Simulation summary

formula & space group & case & method & theoretical band gap [eV] \\
\hline
triclinic MoNb$_3$Ta & P$\bar{1}$ & (010) face, 10.3 Å slab & optPBE-vdW & 0.00 \\
tetragonal CuNi$_2$Hf & I4/mmm & - & HSE & 0.00 \\
ZnHg2SeTe2 & C2 & - & HSE & 1.95 \\
monoclinic Sr$_4$O$_3$F$_2$ & C2/m & (010) face, 3.6 Å slab & LDA & 2.68 \\
orthorhombic Al$_2$GaNiPd$_2$Hf$_3$ & Amm2 & - & r²SCAN & 0.00 \\
orthorhombic VTi$_2$Si$_2$Ge & Cmmm & (100) face, 10.6 Å slab & LDA & 0.00 \\
tetragonal NbYAsO & P4/nmm & (100) face, 7.9 Å slab & r²SCAN & 0.00 \\
Ni$_2$PtFe$_3$ & - & (110) film, ~7 Å thick, indexed on the ordered crystal's axes & HSE & 0.00 \\